Simulation summary

According to WC, the Ti2CuAl (110) surface (#47) (4.6 Å thin film) (remark: doubtful: it includes the strain energy of another functional's geometry) has a surface energy of 1.88 J/m².

According to GGA-PBEsol, the ThRh2 (10-10) surface (#194) (16.2 Å thin film) has a surface energy of 1.75 J/m².

At the GGA-PBEsol level, the monoclinic GaAlO3 (100) surface (17.5 Å thin film) shows a surface energy of 0.78 J/m².

According to DFT-LDA, the (11-20) surface of Cs2O (R-3m) (10.7 Å film) (remark: doubtful: it includes the strain energy of another functional's geometry) has a surface energy of 0.24 J/m².

According to DFT-LDA, the (001) surface plane of CoAl (cobalt aluminide) (#12) (15.5 Å thin film) (remark: doubtful: it includes the strain energy of another functional's geometry) has a surface energy of 2.25 J/m².

Measurements on ZnSe (F-43m) find a surface energy of 0.6 J/m² ((110) face, fracture energy, fracture experiments). According to PET-OMat-S+D3(BJ) (machine-learned potential), the (11-20) surface of wurtzite ZnSe (P63mc) (6.1 Å film) has a surface energy of 0.52 J/m².

At the MACE-MPA-0 (machine-learned potential) level, the ordered Hf0.5Ti0.5GeSi (110) surface (#22) (8.7 Å thin film) shows a surface energy of 1.82 J/m².

At the r²SCAN level, the (11-20) surface plane of PdSe (palladium(II) selenide) (#194) (3.8 Å thin film) (remark: doubtful: it includes the strain energy of another functional's geometry) shows a surface energy of 0.48 J/m².

At the GGA-PBE level, the FePtSi2 (001) surface (#4) (4.7 Å thin film) (remark: doubtful) shows a surface energy of 0.98 J/m².

According to r²SCAN, the ordered MnSi0.5Ge0.5 (100) surface (#4) (4.6 Å thin film) (remark: doubtful: it includes the strain energy of another functional's geometry) has a surface energy of 1.24 J/m².

At the r²SCAN level, the TiW3 (100) surface (#12) (8.9 Å thin film) shows a surface energy of 3.17 J/m².

According to r²SCAN+SOC, the PtPdGeSi (010) surface (#26) (6.1 Å thin film) (remark: doubtful: it includes the strain energy of another functional's geometry) has a surface energy of 1.62 J/m².